Computed values

According to PET-MAD-S 1.6+D3(BJ) (machine-learned potential), monoclinic PtS6SeTe in #8 (remark: doubtful: the cell and its end members may not have kept one structure) has an energy relative to the composition-weighted average of Te2PtS6 and Se2PtS6 in their C2/m forms of 2.415 meV atom⁻¹.